According to r²SCAN, lithia (space group No. 136) (uniaxial strain ε = +0.75% along [100]) has a strain energy per atom of -0.129 meV atom⁻¹ and a longitudinal stress in uniaxial tension (+) or compression (−) of 0.093 GPa. According to PET-MAD-S 1.6 (machine-learned potential), K2HgSiSe4 (space group No. 121) (uniaxial strain ε = -2.4% along [001]) has a strain energy per atom of 3.518 meV atom⁻¹ and a longitudinal stress in uniaxial tension (+) or compression (−) of -1.686 GPa. At the r²SCAN level, Ga2Al3PSb4 (space group No. 160) (applied [0001]–[11-20] shear of +4.5%) shows a strain energy per atom of 5.485 meV atom⁻¹ and a shear stress component of 1.430 GPa. According to PBEsol, ordered HgSe0.8Te0.2 (space group No. 160) (uniaxial strain ε = -1.2% along [0001]) has a strain energy per atom of 0.767 meV atom⁻¹ and a longitudinal stress in uniaxial tension (+) or compression (−) of -0.686 GPa. At the PET-OMat-S+D3(BJ) (machine-learned potential) level, MgZn2N2 (space group No. 164) (biaxially strained by +2% in the (0001) plane) shows a strain energy per atom of 7.890 meV atom⁻¹ and a half-trace of the in-plane stress tensor (compression negative) of 5.717 GPa. At the AM05 level, digallium pentatelluride (space group No. 87) ([001] axis strained by +2.4%, remaining dimensions unchanged) shows a strain energy per atom of 3.063 meV atom⁻¹ and a longitudinal stress in uniaxial tension (+) or compression (−) of 1.325 GPa. At the r²SCAN level, magnesium boron nitride (space group No. 123) (+3% (001) biaxial strain, out-of-plane dimension fixed) shows a strain energy per atom of 16.88 meV atom⁻¹ and a half-trace of the in-plane stress tensor (compression negative) of 7.845 GPa. At the vdW-DF-C09 level, tungsten(VI) oxide (space group No. 113) (biaxially strained by -1.5% in the (100) plane) (remark: doubtful: the cells may differ in a second way, such as a distortion that only some of them made, so their differences needn't come from the stated change) shows a strain energy per atom of -7.127 meV atom⁻¹. According to r²SCAN, Fr5CuO2Te (space group No. 123) (biaxially strained by -2% in the (110) plane) has a strain energy per atom of 3.215 meV atom⁻¹ and a half-trace of the in-plane stress tensor (compression negative) of -0.670 GPa. At the PET-MAD-S 1.6 (machine-learned potential) level, Na2LiTlI4 (space group No. 65) (biaxially strained by +0.5% in the (010) plane) shows a strain energy per atom of 0.200 meV atom⁻¹ and a half-trace of the in-plane stress tensor (compression negative) of 0.189 GPa. According to PBEsol, Cs2LiInF6 (space group No. 164) (applied [11-20]–[0001] shear of +2.25%) has a strain energy per atom of 0.107 meV atom⁻¹ and a shear stress component of 0.084 GPa. At the PET-OMAD-S (machine-learned potential) level, CaCuO2 (space group P4/mmm) (+3% biaxial strain in the (100) plane, other dimensions held) shows a strain energy per atom of 16.45 meV atom⁻¹ and a half-trace of the in-plane stress tensor (compression negative) of 7.095 GPa. According to r2SCAN+D3(BJ), BaCu2O2 (space group No. 141) (applied [001]–[100] shear of +2.25%) has a strain energy per atom of 0.468 meV atom⁻¹ and a shear stress component of 0.412 GPa. According to SevenNet-0 (machine-learned potential), Sc3Se2S (space group No. 71) (uniaxial strain ε = +2% along [001]) has a strain energy per atom of 1.427 meV atom⁻¹ and a longitudinal stress in uniaxial tension (+) or compression (−) of 1.157 GPa. According to PET-OMat-S+D3(BJ) (machine-learned potential), CuAlCOCl4 (space group P-1) (+1% uniaxial strain along [100], other dimensions held) has a strain energy per atom of 0.537 meV atom⁻¹ and a longitudinal stress in uniaxial tension (+) or compression (−) of 0.089 GPa. According to LDA, MnAl5 (space group No. 189) (biaxially strained by +1% in the (0001) plane) has a strain energy per atom of 2.495 meV atom⁻¹ and a half-trace of the in-plane stress tensor (compression negative) of 2.663 GPa. According to PET-MAD-S 1.6+D3(BJ) (machine-learned potential), aluminium niobate (space group No. 13) (+2% (100) biaxial strain, out-of-plane dimension fixed) has a strain energy per atom of 11.50 meV atom⁻¹ and a half-trace of the in-plane stress tensor (compression negative) of 8.959 GPa. According to r²SCAN, Mg2AgGaTe4 (space group No. 121) ([001] axis strained by +4.5%, remaining dimensions unchanged) has a strain energy per atom of 10.41 meV atom⁻¹ and a longitudinal stress in uniaxial tension (+) or compression (−) of 2.260 GPa. According to PBEsol, hexagonal diamond Si (space group P63/mmc) (+1% biaxial strain in the (11-20) plane) has a strain energy per atom of 2.640 meV atom⁻¹ and a half-trace of the in-plane stress tensor (compression negative) of 2.088 GPa. At the PBEsol level, CdZnSi2As4 (space group No. 82) (biaxially strained by +1% in the (100) plane) shows a strain energy per atom of 1.446 meV atom⁻¹ and a half-trace of the in-plane stress tensor (compression negative) of 1.021 GPa. At the r2SCAN+D3(BJ) level, 4H-tin(IV) sulfide (biaxially strained by -1% in the (0001) plane) shows a strain energy per atom of 2.507 meV atom⁻¹ and a half-trace of the in-plane stress tensor (compression negative) of -1.709 GPa. At the PET-OMAD-S (machine-learned potential) level, rock-salt ZrN (space group Fm-3m) (-1.5% uniaxial strain along [111]) shows a strain energy per atom of 2.217 meV atom⁻¹ and a longitudinal stress in uniaxial tension (+) or compression (−) of -3.932 GPa. At the SevenNet-l3i5 (machine-learned potential) level, CaHOF (space group R3m) (+0.8% biaxial strain in the (0001) plane) shows a strain energy per atom of 0.655 meV atom⁻¹ and a half-trace of the in-plane stress tensor (compression negative) of 0.934 GPa. According to PBEsol, FrKI2 (space group No. 166) (biaxially strained by -3% in the (0001) plane) has a strain energy per atom of 3.403 meV atom⁻¹ and a half-trace of the in-plane stress tensor (compression negative) of -0.370 GPa.